PbSnBeSe3 (P21/m)
functional: DFT-r2SCAN
calculated band gap: 0.9 eV

C16H11IO (P1)
functional: DD-r2SCANH
calculated band gap: 4.2 eV

AuZn5 (Amm2)
functional: DFT-HSE06
calculated band gap: 0.0 eV

monoclinic C4H7BrINS2 (Cc), at 12 GPa
functional: SCAN
calculated band gap: 2.5 eV

hexagonal aluminum diboride (P6/mmm), +1% uniaxial strain along [1-100]
functional: HSE12
calculated band gap: 0.0 eV

hexagonal HfZr5O6 (P-62m)
functional: HISS+SOC
calculated band gap: 0.0 eV

tetragonal NiAgIr6 (P4/mmm)
functional: PBEsol+DMFT
calculated band gap: 0.0 eV

orthorhombic InB3N2P2 (Pmm2), +3% biaxial strain in the (010) plane, other dimensions held
functional: evGW@r2SCAN
calculated band gap: 0.6 eV

orthorhombic Ba3SrNi4O8 (Imm2), +1% uniaxial strain along [001]
functional: MS2
calculated band gap: 1.1 eV

Rh8Fe (I4/mmm)
functional: DFT-PBEsol
calculated band gap: 0.0 eV

monoclinic Fe3Ir8 (C2/m), +1.12% shear strain between [001] and [010]
functional: DFT-HSE06
calculated band gap: 0.0 eV

trigonal Cd2ZnS2Se (P3m1), at 1.5 GPa
functional: DFT-r2SCAN
calculated band gap: 1.1 eV

monoclinic Pb2ZnSnSe2S2 (Pm)
functional: N12-SX
calculated band gap: 0.4 eV

Cu2ZnSnS4 (I-4), at 4 GPa
functional: DFT-HSE06
calculated band gap: 1.6 eV

monoclinic TaNiPt (C2/m), +1% biaxial strain in the (001) plane
functional: PBEsol+DMFT
calculated band gap: 0.0 eV

CdGeCl6 (R-3)
functional: WC
calculated band gap: 1.6 eV

rhombohedral Sc4PdNi3 (R-3m), -3% biaxial strain in the (0001) plane
functional: DFT-PBEsol
calculated band gap: 0.0 eV

monoclinic Mg4Zn3CdS8 (C2)
functional: DFT-HSE06
calculated band gap: 3.7 eV

tetragonal Os2PO5 (I41/amd)
functional: SCAN+rVV10
calculated band gap: 0.0 eV

monoclinic Sr4MgZnSb4 (Cm), +0.75% biaxial strain in the (001) plane
functional: evGW0@r2SCAN
calculated band gap: 1.3 eV

triclinic C18H10Cl2 (P-1), at 3 GPa
functional: r2SCAN+D3(BJ)-ATM
calculated band gap: 1.0 eV

HfZr2N (Cmc21), -4.5% biaxial strain in the (010) plane, other dimensions held
functional: DFT (LDA)
calculated band gap: 0.0 eV

hexagonal Hf3AgCu2Zn3 (P-62m)
functional: DFT-PBEsol
calculated band gap: 0.0 eV

hexagonal LaAgGa (P63/mmc)
functional: DFT-r2SCAN
calculated band gap: 0.0 eV